Q: What does HSE12s give for an isolated sheet of triclinic BiSb₂GaTe₆ (P1) (2 layers thick) (remark: doubtful: this k-mesh is coarse for a metal)?
A: The conduction band minimum below the vacuum level is 4.5 eV.

Q: What does rev-vdW-DF2 give for BaSb2O4 (C2/m)?
A: The volumetric mass density is 5.127 g/cc, the mean distance to the closest neighbouring atom is 2.078 Å, the cell length a is 19.90 Å, the b-axis length is 4.275 Å, the cell length c is 6.895 Å and the conventional unit cell angle β is 100.8 °.

Task: estimate the HSE06 result for the tetragonal LiFrPo (100) surface (P4/nmm) (7.7 Å thick film).
Answer: surface energy σ 0.2 J/m2

Task: estimate the HSE06 result for monoclinic V₅KS₈ (C2/m) (remark: doubtful: the average over energy may be far from the value at the Fermi level itself, and can even change the other way).
Answer: DOS near EF (about ±0.4 eV) 0.008 states/eV per atom

Task: estimate the HSE06 result for indium incorporated on the zinc sublattice (In_Zn) (next to 5 Ir, 1 Sr and 4 Zn) in monoclinic Zn₇Ir₅Sr (C2) (substituted fraction x = 1/14) (remark: doubtful: it includes the strain energy of another functional's geometry).
Answer: substitutional energy 0.2 eV

Task: estimate the PET-OMAD-S (machine-learned potential) result for the tetragonal Au₅YLa₄ (110) surface (P4/mmm) (7.8 Å thick film).
Answer: surface energy σ 0.7 J/m2

Q: What does TM give for a (110) film of Ag3Al7 (about 12 Å thick ({551} on the underlying cubic axes), with Sn for the outermost Al) (remark: doubtful)?
A: The DOS near EF (about ±0.2 eV) is 0.341 states/eV per atom.

Task: estimate the r2SCAN result for the rhombohedral AgCaF₃ (112̄0) surface (R3c) (11.9 Å thick film).
Answer: ionization potential (IP) 6.0 eV

Task: estimate the PBEsol result for the hexagonal Ni₆TiGe₆ (101̄1) surface (P6/mmm) (7.5 Å thick film).
Answer: magnetic moment per atom 0.0 Bohr magnetons per atom

Q: What does revTPSS give for orthorhombic Al₃Ni₃Ru₂Si₂ (Amm2)?
A: The DOS near EF (about ±0.4 eV) is 0.328 states/eV per atom.

Task: estimate the r2SCAN result for Au substituting for Sn in 2H-SnS2 (P-3m1) (1 in 9) (remark: doubtful).
Answer: total spin magnetic moment of the cell 0.333 μ_B and largest on-site spin moment 0.099 μ_B

Task: estimate the PBEsol result for tetragonal Fe₄LuGe₂ (P4₂/mnm).
Answer: V/N 13 Å³/atom

Q: What does HISS+SOC give for InSnSb (P3m1)?
A: The DOS near EF (about ±0.2 eV) is 0.327 states/eV per atom and the mean magnitude of the group velocity on the Fermi surface is 9.599 10⁵ m/s.

Task: estimate the HSE06 result for a neutral platinum monovacancy (V_Pt) (site 1 of 5) in monoclinic Pt₈La₂P (Cm) (vs. pure elements, 33 atoms/cell) (remark: doubtful: it includes the strain energy of another functional's geometry).
Answer: ΔEf 1.7 eV

Q: What does r2SCAN give for hexagonal TaBaSe₃ (P6₃/mmc)?
A: The DOS near EF (about ±0.2 eV) is 0.330 states/eV per atom.

Task: estimate the HSE06 result for aluminum incorporated on the gallium sublattice (Al_Ga) in hexagonal Ga₂Cu₃Y (P6/mmm) (substituted fraction x = 1/12).
Answer: substitutional energy -0.1 eV

Q: What does mTASK give for a sheet of HfSSe (C2/m) (5 layers)?
A: The average electron effective mass is 0.41 m_0.

Q: What does HSE06 give for the monoclinic Al₅GaMn₄ (010) surface (C2/m) (7.9 Å thick film)?
A: The magnetic moment per atom is 1.5 Bohr magnetons per atom.

Q: What does HSE06 give for sodium incorporated on the aluminum sublattice (Na_Al) in orthorhombic Al₂MgO₄ (Cmcm) (8.33% Na-doped)?
A: The calculated widest gap in the density of states around EF is 5.620 eV, the calculated HOMO-LUMO gap is 0.946 eV, the total spin magnetic moment of the cell is 2 μ_B and the largest on-site spin moment is 0.665 μ_B.

Q: What does r2SCAN give for tetragonal Sn₅AuP₄ (I4/mmm)?
A: The formation energy is 0.0 eV per atom.

Q: What does r2SCAN give for the monoclinic LiSbS (100) surface (P2₁/m) (8.8 Å thick film)?
A: The surface energy σ is 0.3 J/m2.

Q: What does PET-OMAD-S (machine-learned potential) give for MgCd3SSe3 (Pm)?
A: The Hill shear modulus is 13.99 GPa, the E_VRH is 38.45 GPa and the Poisson's ratio νH in the Hill approximation is 0.374.

Task: estimate the r²SCAN+SOC result for Ti substituting for Ta (site 2 of 4) in Ta7Mo (P2/m) (1 in 28).
Answer: substitutional energy 0.1 eV

Q: What does r2SCAN give for the tetragonal HgSb₂ (110) surface (I4₁/amd) (8.2 Å thick film)?
A: The ionization potential (IP) is 4.4 eV.